Computed values

1. α-cristobalite SiO2(101) surface with 4.9 single silanol groups per nm², band of the symmetric N-C stretch of CH3 bonded to N (3 modes per cell) at the reacting site after the step O-H* + HfCp(NMe2)3 → O-Hf(NMe2)3* + CpH, cell covering 1.6 square nanometres: r2SCAN+rVV10 (remark: not checked against measurements; the product may have lower forms) IR intensity per cell from the dynamic dipole normal to the surface 120 km/mol
2. Si(110) surface with all other sites capped by H, band of the antisymmetric deformation of GeH3 bonded to Ge (2 modes per cell) at the reacting site after the step Ge2H6(g) → Ge2H5* + H* (at two bonded surface atoms (bare Si and bare Si)), cell covering 1.3 square nanometres: PBEsol (remark: not checked against measurements; the product may have lower forms) IR intensity per cell from the dynamic dipole normal to the surface 18 km/mol
3. β-Si3N4(0001) with NH2 and NH coverages of 6.0 and 6.0 nm⁻², band of the antisymmetric N-C stretch of CH3 bonded to N (one mode per cell) at the reacting site after the step N-H* + SiMe2(NMe2)2 → N-SiMe2(NMe2)* + HNMe2, cell covering 1.5 square nanometres: r2SCAN+rVV10 (remark: not checked against measurements; the product may have lower forms) IR intensity per cell from the dynamic dipole normal to the surface 3.9 km/mol